DFT results

We ran r2SCAN on Si₂C₅ (Pna2₁, No. 33) and found that its computed energy gap is 1.37 eV.
We ran r2SCAN on TiNiH₃ (Cmcm, No. 63) and found that its density ρ is 5.36 g/cm3, its energy relative to the most stable decomposition products is -11 meV per atom, its cohesion energy is 3.61 eV/atom and its D(E_F) is 0.32 per eV per atom.
When Gd₂Au₄O₉ (P4₂/mnm, No. 136) is calculated with r2SCAN (remark: the magnetic order is undecided), the magnetic moment per atom is 0.00 μB per atom.
When Li₅Lu₃HfPt₁₂Be₄₉Zn₂ (Pmm2, No. 25) is calculated with r2SCAN, the bulk modulus is 148 GPa.
We ran r2SCAN+rVV10 with independent particles and G0W0's gap on LiGaAs₄ (F222, No. 22) and found that its spread of the absorption onset energy E_onset between polarisations is 0.24 eV, its high-frequency dielectric constant ε_∞ in the independent-particle approximation is 11.31, its theoretical maximum solar cell efficiency for a film 30 nm thick is 7.8 % and its optical absorption coefficient α at 589 nm is 0.00 per μm.
We ran r2SCAN on the (213̄1) face of CuAl₆Ge₂ (P6̄2m, No. 189) and found that its surface energy σ is 0.71 J m-2.
When In₂SeS₂ (R3̄m, No. 166) is calculated with HSE06, the N_v*K* (electrons, HSE06) is 3.2, the HSE06 electron effective mass along the lightest direction is 0.24 m_0, the HSE06 conduction-band effective mass in the heavy-mass direction is 0.33 m_0, the min[E_CB2(k) − E_CB1(k)] for k near the CBM (HSE06) is 2.96 eV, the assured HSE06 conduction-band complexity factor is 3.2 and the assured conduction-band density of states effective mass at the HSE06 level is 0.57 m_0.
We ran r2SCAN disordered spins on Ni2MnS3 (P63/mmc) (transition: Néel) and found that its molecular-field Néel point from a spin-disorder calculation is 888 K.